Simulation summary

crystal & symmetry & functional & remark & energy relative to the composition-weighted average of GeTe and GeSe in their Fm-3m forms [meV atom⁻¹] \\
\hline
tetragonal ordered GeTe0.5Se0.5 & #123 & LDA & doubtful & 34.64 \\